| Formula | Symmetry | Functional | Result |
|---|---|---|---|
| Y2TeS(02-21) surface | R3m | r2SCAN | surface formation energy 0.9 J m-2 |
| Na2PdS2 | Cmc21 | HSE06+D3 | theoretical band gap Eg 2.1 eV |
| MgCdSe2 (magnesium cadmium selenide) | P-4m2 | r²SCAN+rVV10 | average volume per atom 27 Å³/atom |
| Rb2NaAlO3 (rubidium sodium aluminum oxide) | C2/m | r²SCAN+rVV10 | average volume per atom 17 Å³/atom |
| Pb2PtO4 (lead platinum oxide) | Pbam | HSE06 | theoretical band gap Eg 1.1 eV |
| Ca3SnSe4 (calcium tin selenide) | P4/mmm | G0W0 with spin-orbit coupling | theoretical band gap Eg 0.9 eV |
| pilsenite (Bi4Te3) | - | optB88-vdW | theoretical band gap Eg 0.0 eV |
| TiNbB2 | Amm2 | r2SCAN | shear modulus G 198 GPa; elastic modulus (E) 468 GPa |